Calculated properties

DFT-HSE06 gives a Zn interstitial in periclase (MgO) (neutral) an on-site force constant of Zn (softest direction) of 11.7 eV/Å², an on-site force constant of Zn (intermediate direction) of 11.7 eV/Å² and an on-site force constant of Zn (stiffest direction) of 24.3 eV/Å². LAK ΔSCF on r2SCAN geometries predicts that a Zn atom (with a share of the trapped electrons; neighbours O at 1.91, 1.94 and 2.07 Å; nearest metal In at 2.66 Å; 1.99 Å from the defect) at an O vacancy with one H 3.5 Å away (charge -1; as H on metal; the missing O was bonded to 1 In and 3 Zn; the metals nearest to the vacant site are In at 1.6 Å, In at 1.8 Å, Zn at 2.0 Å, Zn at 3.6 Å and In at 3.9 Å) in amorphous InGaZnO₄ generated with a cooling rate of 270 K/ps (remark: not checked against measurements; a learned potential made the glass; metals trap two of the electrons, and in HSE06 such forms are almost never as stable as charge +1; includes a lasting rearrangement of the glass; without the cell's charged background, about 0.2 eV higher per unit of positive charge) has a core-level Zn 2p binding-energy shift (relative to its element's mean in the defect-free film) of 0.51 eV.